the reaction CH3CH(CH3)OH* → CH3C(CH3)OH* + H* on Ir(111) precovered with 1.9 (Cp) per nm², 1.61 nm² cell / rev-vdW-DF2 (remark: this method missed its lab check on clean surfaces' barriers; the layer has a lower arrangement that the search missed) / activation barrier from the adsorbed reactant: 0.79 eV
decomposition of BH₃* to BH₂* + H* over Mo(110) in the presence of coadsorbed cyclopentadienyl (Cp) at 2.3 nm⁻², cell cross-section 1.75 nm^2 / r2SCAN+rVV10//rev-vdW-DF2 (remark: the same calculation in rev-vdW-DF2 missed its lab check on clean surfaces' barriers; the barrier may be too high, as the path starts above the reactants' lowest state) / activation barrier from the adsorbed reactant: 0.53 eV / reverse activation barrier from the separately adsorbed products: 0.75 eV
reaction Ru(CH2CHCHCH2)(PhEt)* → Ru(CH2CHCHCH)(PhEt)* + H* on Ru(0001), PhEt: ethylbenzene / optB88-vdW//rev-vdW-DF2 (remark: the same calculation in rev-vdW-DF2 missed its lab check; a bond is so stretched that an adsorbate may be little more than its pieces) / activation barrier from the adsorbed reactant: 0.56 eV
the reaction Ru(EtCp)2* → Ru(EtCp)* + (EtCp)* on Al-terminated RuAl(100) precovered with 2.5 CH3 per nm², 1.61 nm² cell / RPBE//rev-vdW-DF2 (remark: the saddle has no imaginary mode on a rigid slab; DFT didn't follow the whole path; the reactant is unbound in this method, so this means little) / activation barrier from the adsorbed reactant: 2.61 eV
reaction SiCl4* → SiCl3* + Cl* on Si-terminated PtSi(011) (axes b < a < c) precovered with 3.8 PF3 per nm², cell cross-section 1.58 nm^2 / rev-vdW-DF2 (remark: this method missed its lab check on clean surfaces' barriers; the layer has a lower arrangement that the search missed; the barrier may be too high, as the path starts above the reactants' lowest state; the surface itself rearranges; the layer rearranges into a higher form than its reference, and a lower one may exist) / activation barrier from the adsorbed reactant: 1.22 eV / energy of the transition state relative to the gas-phase reactant: 0.86 eV
reaction Rh(CH2CHCHCH2)(Cp)* → Rh(CH2CHCHCH2)* + (Cp)* on Rh(111) / r2SCAN+rVV10//rev-vdW-DF2 (remark: the same calculation in rev-vdW-DF2 missed its lab check; an adsorbate's ring lies on the surface, and has nearly left its metal; the saddle has no imaginary mode on a rigid slab; the slab's lower magnetic state isn't used) / activation barrier from the adsorbed reactant: 0.00 eV
reaction Mo(N(CH3)2)4* → Mo(N(CH3)2)3* + N(CH3)2* on Si-terminated tetragonal MoSi2(112) precovered with 4.8 I per nm², cell cross-section 1.65 nm^2 / RPBE//rev-vdW-DF2 (remark: includes a transfer of charge that depends on the cell, and is probably overstated; the surface itself rearranges; the layer rearranges into a higher form than its reference, and a lower one may exist; only an estimate, as no saddle converged) / activation barrier from the adsorbed reactant: 3.17 eV
reaction Co(iPr-amd)2* → Co(iPr-amd)* + iPr-amd* on Si-terminated CoSi2(111) precovered with 5.4 Cl per nm², 1.49 nm² cell, iPr-amd: N,N'-diisopropylacetamidinate / optB88-vdW//rev-vdW-DF2 (remark: the same calculation in rev-vdW-DF2 missed its lab check on clean surfaces' barriers; includes a transfer of charge that depends on the cell, and is probably overstated; a lower path may have been missed) / activation barrier from the adsorbed reactant: 2.31 eV
ligand loss from adsorbed Ti(N(CH₃)₂)3 to adsorbed Ti(N(CH₃)₂)2 plus adsorbed N(CH₃)₂ on the Si/Ti-terminated (0001) surface of Ti₅Si₃ / RPBE//rev-vdW-DF2 (remark: the program warned about an electronic state) / activation barrier from the adsorbed reactant: 0.27 eV
decomposition Al(CH₃)₃* → Al(CH₃)₂* + CH₃* at 1.2 iPr-dad nm⁻² precoverage on Al/Ni-terminated NiAl(110), 1.64 nm² cell, iPr-dad: 1,4-diisopropyl-1,4-diazabutadiene / RPBE//rev-vdW-DF2 (remark: the reactant is unbound in this method, so this means little) / activation barrier from the adsorbed reactant: 0.25 eV
reaction Me-amd* → CH3NC(CH3)NCH2* + H* on Al-terminated Ni2Al3(10-11), Me-amd: N,N'-dimethylacetamidinate / r2SCAN+rVV10//rev-vdW-DF2 (remark: the same calculation in rev-vdW-DF2 missed its lab check) / activation barrier from the adsorbed reactant: 1.26 eV
CH₃CH(CH₂)NCHCH(ads) → CH₃C(CH₂)NCHCH(ads) + H(ads) on NiSi(010) (Ni/Si termination, b < a < c) / r2SCAN+rVV10//rev-vdW-DF2 (remark: the same calculation in rev-vdW-DF2 missed its lab check) / activation barrier from the adsorbed reactant: 0.93 eV
dissociation SiH₂Cl₂* → SiH₂Cl* + Cl* on the mixed Ru/Si-terminated RuSi(110) surface (CsCl structure) precovered with 3.1 PF₃ per nm², cell cross-section 0.97 nm^2 / r2SCAN+rVV10//rev-vdW-DF2 (remark: the same calculation in rev-vdW-DF2 missed its lab check on clean surfaces' barriers; it may split as it lands; the barrier may be too high, as the path starts above the reactants' lowest state) / activation barrier from the adsorbed reactant: 0.79 eV
reaction HfH(cyclo[CCHCHCHCH])Cp(NH)Cl* → HfH(cyclo[CCHCHCHCH])(NH)Cl* + (Cp)* on Hf/N-terminated HfN(100) / rev-vdW-DF2 (remark: this method missed its lab check) / activation barrier from the adsorbed reactant: 1.56 eV